ClFO6Sc2Se2 (Pm, monoclinic)
functional: r2SCAN
remark: doubtful: the cell and its end members may not have kept one structure
energy of mixing from ScSeO3F and ScSeO3Cl in the P-1 structure: 52.74 meV/atom